Calculated properties

PET-OMat-S (machine-learned potential) run on orthorhombic ZrSi₂ (zirconium disilicide) (Cmcm), point defect Mn(Si) (next to 2 Si and 6 Zr), 1/36 substitution finished: substitution energy = 1.16 eV
HSE06 run on trigonal TaZr₂Ba₃O₉ (P3̄m1), point defect F(O) (next to 2 Zr), 1/18 substitution (remark: doubtful: it includes the strain energy of another functional's geometry) finished: substitution energy = 1.14 eV